Computed values

Calculations on the gas-phase dissociation Co(EtCp)(OH) → Co(EtCp) + OH with ωB97M-V//ωB97X-D3(BJ) (remark: not checked against measurements) yield a bond dissociation energy at 0 K of 4.24 eV.